DFT results

Ba2YFeO5 (P21/c); r2SCAN+U; mean onsite force constant of the barium atoms: 98 N/m; mean onsite force constant of the yttrium atoms: 238 N/m; mean onsite force constant of the iron atoms: 347 N/m; mean onsite force constant of the oxygen atoms: 147 N/m
CeZnSbO (P4/nmm), at 300 K; r2SCAN meta-GGA; κL along a: 3.1 W/mK; b-axis lattice thermal conductivity: 3.1 W/mK; lattice thermal conductivity κl in the c direction: 1.0 W/mK
lutetium tungsten oxide LuWO₄ (No. 13); r2SCAN+U; Lu-projected mean phonon frequency: 132 cm^-1; W-projected mean phonon frequency: 183 cm^-1; O-projected mean phonon frequency: 458 cm^-1
BaCl2·2H2O (P21/c), electrons; HSE06 + spin-orbit coupling; 900 K Seebeck coefficient when doped to 1e+18 carriers per cubic centimeter: -520 μV/K; 900 K Seebeck coefficient when doped to 1e+19 carriers per cubic centimeter: -324 μV/K; 900 K Seebeck coefficient when doped to 1e+20 carriers per cubic centimeter: -145 μV/K
15R-SiC (No. 160); r2SCAN meta-GGA (remark: without LO-TO splitting); highest phonon wavenumber at q = 0 (without LO–TO splitting): 945 cm^-1 [experiment: highest zone-centre phonon = 965 cm⁻¹ (15R, Raman)]
MgMnGe₂O₆ (No. 15); r2SCAN+U; constant-volume specific heat (Cv, 298 K): 0.571 kJ/(kg K)
Sc2Te5O13 (P-1), at 600 K; r2SCAN+rVV10; wavenumber below which vibrational modes carry 50% of the heat current: 39 cm^-1; wavenumber below which vibrational modes carry 90% of the heat current: 164 cm^-1
Ba₃SeS₂ (No. 71), CB electrons; r2SCAN + spin-orbit coupling; 600 K Seebeck coefficient when doped to 1e+18 carriers per cubic centimeter: -591 μV/K; 600 K Seebeck coefficient when doped to 1e+19 carriers per cubic centimeter: -393 μV/K; 600 K Seebeck coefficient when doped to 1e+20 carriers per cubic centimeter: -203 μV/K; 600 K Seebeck coefficient when doped to 1e+21 carriers per cubic centimeter: -64 μV/K